DFT results

Compound	Space group	Case	Method	Result
L12 ScIr3	Pm-3m	-	PBEsol	incompressibility 274 GPa
TiSi2O6	C222	at 12 GPa	SevenNet-0 (machine-learned potential)	atomic volume 14.4 Å^3/atom